crystal & space group & system & functional & remark & result \\
\hline
sinoite (disilicon dinitride oxide) & - & aluminum–vacancy complex (AlSi–VN), charge 0, atom: Al with 1 O at 1.67 Å and 2 N at 1.78 Å, part of the defect & r2SCAN ΔSCF & such values missed their lab check, which had only other elements & core-level Al 2p binding-energy shift (relative to Al on Si's site at charge -1) 1.69 eV; initial-state part of the Al 2p shift (relative to Al on Si's site at charge -1) 1.84 eV; final-state (screening) part of the Al 2p shift (relative to Al on Si's site at charge -1) -0.15 eV \\
α-quartz SiO2(0001) with 9.7 geminal silanols per nm² & - & etch step (*O)2SiCl2 + HF(g) → (*O)SiCl2F + *OH (HF breaking the Si-O back bond), 1.44 nm² cell & r2SCAN+rVV10 & - & highest occupied level of the slab (before the step, relative to vacuum) -8.15 eV; lowest unoccupied level of the slab (before the step, relative to vacuum) -1.89 eV; change in the cell's outward dipole (at the transition state, from the surface before the step) -0.14 e Å \\
gas-phase oxidative addition RhCp(CO) + CH3CH2I → Rh(C2H5)CpI(CO) & - & - & transition-state theory with Eckart tunneling on r2SCAN-D4//ωB97X-D3(BJ) & the same calculation in ωB97M-V missed its lab check on rates; overstated, as the saddle lies below the reactants; may be far slower at low pressure; backside and radical paths weren't searched & log10 of the rate constant in cm³ molecule⁻¹ s⁻¹ (100 °C, high-pressure limit) -9.8; log10 of the rate constant in cm³ molecule⁻¹ s⁻¹ (200 °C, high-pressure limit) -10.6; log10 of the rate constant in cm³ molecule⁻¹ s⁻¹ (300 °C, high-pressure limit) -11.4; log10 of the rate constant in cm³ molecule⁻¹ s⁻¹ (400 °C, high-pressure limit) -12.0 \\
TiN(001)/a-HfO2/TiN(001) (+5.2 O/nm²) & - & Ti atom (bonded to 5 O at 1.77 to 2.49 Å and 1 N at 2.23 Å; bonded to the added O; 2.0 Å into the amorphous HfO2 from the electrode's outer plane) at interstitial O (1.5 Å into the amorphous HfO2 from the electrode's outer plane) in a stack & PBEsol ΔSCF on r2SCAN geometries & atoms' shifts narrowly missed their lab check; one small model of the interface; the stack has a lower, rebuilt form; includes a wider rearrangement of the stack; atoms move off their sites; a final state screened by an electron from the metal, up to 1 eV under the poorly screened one & core-level Ti 2p binding-energy shift (relative to the same atom without the defect) 0.66 eV; initial-state part of the Ti 2p shift (relative to the same atom without the defect) 0.36 eV; final-state (screening) part of the Ti 2p shift (relative to the same atom without the defect) 0.30 eV \\
monoclinic HfO2 & P21/c & Ti on Hf's site next to interstitial O, charge +2 & r2SCAN & - & Bader charge of O (one atom 3.7 Å from the defect's centre) -1.34 e; Bader charge of Hf (one atom 3.7 Å from the defect's centre) 2.67 e \\
3-monolayer WSe2 film with AbA–BcB–CaC stacking order & - & sites lettered from the bottom, anions in capitals, doped by two symmetric gates, carriers at 300 K, atoms held fixed & rev-vdW-DF2 & not checked against measurements & share of the carriers on layer 1 from the bottom with 0.3×10¹³ holes per cm² 0.15; share of the carriers on layer 2 from the bottom with 0.3×10¹³ holes per cm² 0.57; share of the carriers on layer 3 from the bottom with 0.3×10¹³ holes per cm² 0.28; share of the carriers on layer 1 from the bottom with 0.3×10¹³ electrons per cm² 0.38; share of the carriers on layer 2 from the bottom with 0.3×10¹³ electrons per cm² 0.45; share of the carriers on layer 3 from the bottom with 0.3×10¹³ electrons per cm² 0.17 \\
reduced-density amorphous InGaZnO4 (ρ = 5.24 g cm⁻³) & - & Ga atom (bonded to 4 O; 2.99 Å from the defect) at interstitial H (charge -1; as a hydroxyl; nearest metals Ga at 2.3 Å, Zn at 2.6 Å, Ga at 2.7 Å, Ga at 3.0 Å and In at 3.6 Å) & LAK on r2SCAN geometries & such values missed their lab check; a learned potential made the glass; metals trap two of the electrons, and in HSE06 such forms are almost never as stable as charge +1 & quadrupole coupling C_Q of ⁷¹Ga 13.3 MHz \\
Re(0001) with 3.8×10¹⁴ Cl/cm² on its terrace & - & etch step *ReCl3 + *Cl → ReCl4(g) (the Re is an adatom, and takes Cl from the terrace), 1.05 nm² cell & r2SCAN+rVV10 & not checked against measurements & reaction energy (to the adsorbed product in its lowest form found) 0.30 eV \\
wurtzite Ga0.67Sc0.33N(0001) sandwiched between short-circuited N-terminated MoN(0001) electrodes & - & 8 cation planes thick, ordered alloy with zigzag chains of the rarer cation, NiAs-type MoN strained to fit the film, abrupt single-domain model & HSE06 band edges on the r2SCAN+rVV10 line-up & this method missed its lab check; an electrode reconstructed & electron barrier (interface that the polarization points away from) 3.24 eV; electron barrier (interface that the polarization points toward) 3.01 eV; hole barrier (interface that the polarization points away from) 1.06 eV; hole barrier (interface that the polarization points toward) 1.29 eV \\
MoO(OH)F2* → MoO2F2* + H* on Mo(110) & - & - & RPBE//rev-vdW-DF2 & this method puts whole depositions too far uphill & reaction energy (each species adsorbed separately) -0.97 eV \\
elemental tantalum & No. 229 & (5 4 -1)-oriented surface, unreconstructed, vicinal to (110) & r2SCAN+rVV10 on rescaled PBEsol geometries & not checked against measurements; run without spin, though a magnetic state lies lower & surface energy 3.0 J/m² \\
amorphous indium gallium zinc oxide with an atomic ratio of In:Ga:Zn = 5:1:6 & - & In atom (bonded to 5 O; to 6 O without the defect; 3.68 Å from the defect) at an O vacancy (charge +2; the missing O was bonded to 1 In, 1 Ga and 1 Zn; nearest metals Zn at 2.4 Å, Ga at 2.7 Å, In at 2.8 Å, Zn at 3.2 Å and Zn at 3.3 Å) & LAK on r2SCAN geometries & such values missed their lab check, which had only other elements; a learned potential made the glass & quadrupole coupling C_Q of ¹¹⁵In 138 MHz \\
bond scission of adsorbed SiClOH that gives OH* and SiCl* on Si-terminated WSi2(112) with the tetragonal crystal structure & - & - & r2SCAN+rVV10//rev-vdW-DF2 & not checked against measurements & reaction energy (each species adsorbed separately) -0.20 eV \\
thermal ALD of NiSi on Ni/Si-terminated NiSi(111) from Ni(tmeda)Cl2, then SiH2Cl2 & - & doses: 10 Pa for 2 s then 100 Pa for 10 s, with 5 s purges, tmeda: tetramethylethylenediamine & a mean-field microkinetic model on optB88-vdW//rev-vdW-DF2 (worse than guessing on published processes) & this model missed its lab check; growth from the precursor alone may be false; the model has no sink for the precursor's carbon, so any that stays limits growth; some by-products' volatility is assumed; a dose's limit may be the assumed depth at some temperatures & lowest temperature of the ALD window (scanned from 50 to 400 °C) 375 °C \\
I + Hf system (two neutral atoms in free space) & - & lowest electronic state found, relative to the separate atoms & scalar-relativistic PBE0 & not checked against measurements; lacks spin-orbit coupling, which matters here & interaction energy (1.1 Å apart) 196.1 eV; interaction energy (1.2 Å apart) 130.9 eV; interaction energy (1.3 Å apart) 88.39 eV; interaction energy (1.4 Å apart) 59.99 eV; interaction energy (1.5 Å apart) 40.45 eV; interaction energy (1.6 Å apart) 26.90 eV \\
gaseous Mo(iPr)Cl4 & - & name: tetrachloro(isopropyl)molybdenum & ωB97M-V//ωB97X-D3(BJ) & not checked against measurements & adiabatic ionization energy (the cation is rearranged) 7.42 eV \\
isolated slab with 6 metal-atom layers built from bulk ferroelectric Pca21 Hf0.5Zr0.5O2 in the (011) orientation & - & polar axis c, Hf and Zr in alternate planes, with 1 × (F⁻ added on the positive face and O replaced by F on the negative face) per 37 Å² cell & r2SCAN+rVV10 & not checked against measurements & mean cation Bader charge in cation layer 1 (counted from the polarization's positive face) 2.64 e; mean cation Bader charge in cation layer 2 (counted from the polarization's positive face) 2.65 e; mean cation Bader charge in cation layer 3 (counted from the polarization's positive face) 2.67 e; mean cation Bader charge in cation layer 4 (counted from the polarization's positive face) 2.66 e; mean cation Bader charge in cation layer 5 (counted from the polarization's positive face) 2.69 e; mean cation Bader charge in cation layer 6 (counted from the polarization's positive face) 2.62 e \\
reaction 3 Ir(Me-amd)(CO)2(g) + 5 SiH4(g) → Ir3Si5(s) + 3 CH3CHNCH3(g) + 3 HCN(g) + 6 CO(g) + 23/2 H2(g) & - & Me-amd: N,N'-dimethylacetamidinate & optB88-vdW//rev-vdW-DF2 & this method missed its lab check, putting depositions too far uphill & electronic reaction energy 3.92 eV; reaction free energy with each gas at 1 bar (200 °C) -6.74 eV; reaction free energy with each gas at 1 bar (300 °C) -8.66 eV; reaction free energy with each gas at 1 bar (400 °C) -10.61 eV \\
an extra Sb atom in fluorosilicate glass (SiOF) with 7% F & - & charge 0, mean over cells' lowest sites & r2SCAN & this method missed its lab check; the glass is a bond-switching model & distance from Sb to its nearest atom 3.21 Å \\
the gas-phase dissociative electron attachment e⁻ + Mo(vinyl)F5 → MoF5⁻ + C2H3 & - & - & r2SCAN-D4//ωB97X-D3(BJ) & not checked against measurements & thermochemical threshold energy at 0 K -1.30 eV \\
Nb5Si3B & P63/mcm & r2SCAN structure & PBEsol + Boltzmann transport with a constant mean free path & the same calculation in r2SCAN missed its lab check; the mean Hall coefficient's sign depends on the scattering that is assumed & ordinary weak-field Hall coefficient at 295 K (negative if electron-like) (field along a) -1.55 ×10⁻¹⁰ m³/C; ordinary weak-field Hall coefficient at 295 K (negative if electron-like) (field along c) 4.44 ×10⁻¹⁰ m³/C; ordinary weak-field Hall coefficient at 295 K (negative if electron-like) (averaged over directions) 0.446 ×10⁻¹⁰ m³/C \\
fragmentation of gas-phase HN3⁺ to NH⁺ and neutral N2 & - & parent molecule: hydrazoic acid & ωB97M-V//ωB97X-D3(BJ) & not checked against measurements; a ground state's spin is unsure & dissociation energy at 0 K 3.47 eV \\
one N atom replacing one O atom in amorphous In-Ga-Zn oxide (In:Ga:Zn atomic ratio 2:1:1) & - & at an O site originally bonded to Ga at 1.83 Å, Ga at 1.88 Å, In at 2.12 Å & r2SCAN & a learned potential made the glass; not checked against measurements, and a related check on crystals missed; a single hole may be bound too weakly; one site in one model & transition level below conduction band (+1/0) 0.46 eV; transition level below conduction band (0/-1) 0.53 eV; transition level above valence band (+1/0) 0.78 eV; transition level above valence band (0/-1) 0.72 eV \\
gas-phase dissociation Hf(OMe)4⁻ → Hf(OMe)3⁻ + OCH3 & - & - & ωB97M-V//ωB97X-D3(BJ) & not checked against measurements; the ion is at best metastable & dissociation energy at 0 K 3.97 eV \\